{"formula": "tetragonal ZnPt₂Rh", "sg": "P4/mmm", "xc": "optB88-vdW", "volume per atom [Å^3/atom]": 14.8}
{"formula": "orthorhombic InAg₂", "sg": "Immm", "xc": "r²SCAN", "volume per atom [Å^3/atom]": 19.0}